BaSrPd2In4 in #38 / r2SCAN / field gradient Vzz (Ba) 7.17 ×10²¹ V/m² / field gradient's asymmetry (Ba) 0.23 / quadrupole coupling size (Ba) 40.9 MHz / highest NQR line (Ba) 20.6 MHz / field gradient Vzz (Sr) 5.90 ×10²¹ V/m² / field gradient's asymmetry (Sr) 0.79
Y2Sc2Sn2N in I4/mmm / r2SCAN / field gradient Vzz (Sn) -0.34 ×10²¹ V/m² / field gradient's asymmetry (Sn) 0.00 / field gradient Vzz (N) 2.13 ×10²¹ V/m² / field gradient's asymmetry (N) 0.00 / quadrupole coupling size (N) 1.05 MHz / highest NQR line (N) 0.789 MHz
MgZr(BO3)2 in #148 / HSE06 / computed least direct gap 6.17 eV / computed band gap with spin-orbit coupling 6.07 eV
RbCeCdS3 in #63 / r2SCAN+rVV10 / volume 28.4 Å³ per atom
Sr2Ru3O8 in #12 / r2SCAN / electron density of states mass 7.1 m_e / effective density of conduction states at 300 K 4.7e+20 per cm³ / distance to the next conduction band of its spin 0.09 eV / hole mass 8.0 m_e / hole density of states mass 9.4 m_e / effective density of valence states at 300 K 7.3e+20 per cm³
Pd6Pt2Cu in #12 / r2SCAN / resistivity times mean free path along worst axis 8.58 ×10⁻¹⁶ Ω m²
BaMo3O10 in #14 / r2SCAN / elastic constant (C44) 41.8 GPa / elastic constant (C55) 25.3 GPa / elastic constant (C66) 31.5 GPa / elastic constant (C15) -0.8 GPa / elastic constant (C25) -16.3 GPa / elastic constant (C35) -18.6 GPa
MnTcCl6 in #5 / r2SCAN+U+rVV10 / net magnetic moment 0.00 μB per atom
Sc4ZrRh5 in #123 / r2SCAN / reflectance (450 nm) 31 % / reflectance (550 nm) 43 % / reflectance (633 nm) 55 % / reflectance (650 nm) 56 %
Ti6Pt5Cu in #12 / r2SCAN / electrons per atom (filled shells, Ti 3d) 2.9 / band centre from the Fermi level (filled shells, Ti 3d) -2.07 eV / electrons per atom (filled shells, Pt 5d) 8.9 / band centre from the Fermi level (filled shells, Pt 5d) -4.22 eV / electrons per atom (filled shells, Cu 3d) 9.7 / band centre from the Fermi level (filled shells, Cu 3d) -3.30 eV
Cu2AsSe2S in #36 / r2SCAN / quadrupole coupling size (S) 23.3 MHz / highest NQR line (S) 11.8 MHz
Ca4Al6CrO16 in #82 / r2SCAN with spin–orbit coupling / valence spin splitting 0.00 meV / conduction spin splitting 0.00 meV
FeSi4As4 in #1 / r2SCAN shifted to the HSE06 gap / refractive index at long wavelengths 3.80 / electronic permittivity 14.4 / refractive index at 589 nm 4.67 / birefringence at long wavelengths 0.206 / birefringence at 589 nm 0.440 / onset of direct absorption at 1 per μm 1.92 eV
Ni4Zn8In in I4/mmm / r2SCAN / mean Bader basin volume (Ni) 12.8 Å³ / mean Bader basin volume (Zn) 13.3 Å³ / mean Bader basin volume (In) 18.8 Å³
LaPd2Al in #194 / r2SCAN / interband ε2 (3 eV) 10 / interband ε2 (5 eV) 6.7
BaMgGeS4 in #43 / r2SCAN+rVV10 / electrons per atom (filled shells, Ba 5p) 6.0 / band centre from the valence band top (filled shells, Ba 5p) -11.30 eV / electrons per atom (filled shells, Ge 4s) 1.2 / band centre from the valence band top (filled shells, Ge 4s) -9.39 eV / electrons per atom (filled shells, Ge 4p) 2.2 / electrons per atom (filled shells, S 3p) 5.0